Computed values

[DFT (PBEsol)] Cs2AgYBr6 (Fm-3m), neutral H interstitial, 30-atom cell: total spin magnetic moment of the cell = 1 μB, highest spin moment of any atom = 0.722 μB